DFT results

TM gives rhombohedral Sr2IrCo in R3m, No. 160 a density of states within about 0.4 eV of the Fermi level of 0.774 states/eV per atom, a spin polarisation near the Fermi level of -30.90 % and a largest spin moment on one atom of 1.312 μB.

r2SCAN+D3(BJ)-ATM predicts that orthorhombic Sr6Zn5Al in Cmmm, No. 65 has a density of states within about 0.4 eV of the Fermi level of 0.648 states/eV per atom.

r2SCAN+SOC predicts that a tantalum substitutional on tungsten (next to 8 W) in cubic ordered W0.75Mo0.25 in Fm-3m, No. 225 (1 in 24) (remark: doubtful) has a density of states within about 0.4 eV of the Fermi level of 0.465 states/eV per atom.

r²SCAN predicts that a neutral Ge vacancy (3-fold site) in Sr2PdGe2 in C2/m (30-atom cell) has a density of states within about 0.4 eV of the Fermi level of 0.513 states/eV per atom.